We ran TASK on r2SCAN geometries on InGaZnO4 (R3m) doped with germanium to 7.7×10²⁰ atoms/cm³ (6.25% of the zinc sites) (layered Ga/Zn ordering, periodically repeated neutral impurities, r2SCAN lattice of the pure host crystal, spin-orbit coupling not included) (remark: the same calculation in HSE06 missed its lab check) and found that its ΔEBM (pristine host, rigid-band model, equal electron density) is 1.362 eV, its optical effective mass for the same electron doping modeled by a rigid Fermi-level shift in the undoped host is 0.507 m_0 and its unscreened plasma energy of the undoped host in the rigid-band approximation at the same electron concentration is 2.04 eV. When InGaZnO4 (R3m) with Ti on 6.25% of the Ga sites (7.7×10²⁰ cm⁻³) (crystal with Ga and Zn in separate layers, periodic array of neutral dopants, at the undoped r2SCAN lattice, no spin-orbit coupling) is calculated with r2SCAN meta-GGA (remark: the same calculation in HSE06 missed its lab check), the ΔEBM (pristine host, rigid-band model, equal electron density) is 1.005 eV, the optical effective mass for the same electron doping modeled by a rigid Fermi-level shift in the undoped host is 0.391 m_0 and the unscreened plasma energy of the undoped host in the rigid-band approximation at the same electron concentration is 1.64 eV. When GaAs (F-43m) with Sn on 6.25% of the Ga sites (1.4×10²¹ cm⁻³) (periodic array of neutral dopants, at the undoped r2SCAN lattice, no spin-orbit coupling) is calculated with TASK on r2SCAN geometries (remark: the same calculation in HSE06 missed its lab check; the sampled k-points may miss some valleys), the shift of the absorption edge to higher energy in the dopant-free host with the same number of extra electrons in jellium is 0.876 eV, the m*e,opt of the undoped host at matched carrier density with jellium compensation is 0.237 m_0 and the unscreened ħω_p (undoped host, same electron count, jellium background) is 2.83 eV. We ran LAK on r2SCAN geometries on Ti-substituted ZnO (P63mc, Zn-site dopant fraction 2.78%, dopant concentration 1.2×10²¹ cm⁻³) (periodic dopants in charge state q = 0, undoped lattice parameters from r2SCAN, w/o SOC) (remark: the same calculation in HSE06 missed its lab check) and found that its ΔEBM (pristine host, rigid-band model, equal electron density) is 1.856 eV, its optical effective mass for the same electron doping modeled by a rigid Fermi-level shift in the undoped host is 0.561 m_0 and its unscreened plasma energy of the undoped host in the rigid-band approximation at the same electron concentration is 2.40 eV. When SnO2 (P42/mnm) with Nb on 3.12% of the Sn sites (8.6×10²⁰ cm⁻³) (periodic array of neutral dopants, at the undoped r2SCAN lattice, no spin-orbit coupling) is calculated with LAK on r2SCAN geometries (remark: the same calculation in HSE06 missed its lab check; dopant states pin the Fermi level, so the carrier count is an estimate), the ΔEBM (pristine host, rigid-band model, equal electron density) is 0.624 eV, the optical effective mass for the same electron doping modeled by a rigid Fermi-level shift in the undoped host is 0.307 m_0 and the unscreened plasma energy of the undoped host in the rigid-band approximation at the same electron concentration is 1.08 eV. We ran r2SCAN meta-GGA on InAs (F-43m) at 6.25% S occupancy of the As site (1.1×10²¹ S atoms per cm³) (ordered doping with neutral centers, lattice parameters constrained to undoped r2SCAN+rVV10 values, excluding spin-orbit coupling) (remark: the same calculation in HSE06 missed its lab check; the sampled k-points may miss some valleys) and found that its shift of the absorption edge to higher energy in the dopant-free host with the same number of extra electrons in jellium is 1.555 eV, its m*e,opt of the undoped host at matched carrier density with jellium compensation is 0.256 m_0 and its unscreened ħω_p (undoped host, same electron count, jellium background) is 2.45 eV. When GaAs (F-43m) at 6.25% S occupancy of the As site (1.4×10²¹ S atoms per cm³) (periodic dopants in charge state q = 0, undoped lattice parameters from r2SCAN, w/o SOC) is calculated with LAK on r2SCAN geometries (remark: the same calculation in HSE06 missed its lab check; the sampled k-points may miss some valleys), the shift of the absorption edge to higher energy in the dopant-free host with the same number of extra electrons in jellium is 0.743 eV, the m*e,opt of the undoped host at matched carrier density with jellium compensation is 0.248 m_0 and the unscreened ħω_p (undoped host, same electron count, jellium background) is 2.76 eV. We ran LAK on r2SCAN geometries on β-Ga2O3 (space group C2/m) doped with 6.3×10²⁰ cm⁻³ W substituting for 1.67% of the Ga (uncharged dopants in a regular array, each next to 6 oxygen atoms, r2SCAN lattice as before doping, mirror-only site symmetry, SOC ignored) (remark: the same calculation in HSE06 missed its lab check; dopant states pin the Fermi level, so the carrier count is an estimate) and found that its ΔEBM (pristine host, rigid-band model, equal electron density) is 0.236 eV, its optical effective mass for the same electron doping modeled by a rigid Fermi-level shift in the undoped host is 0.301 m_0 and its unscreened plasma energy of the undoped host in the rigid-band approximation at the same electron concentration is 0.590 eV.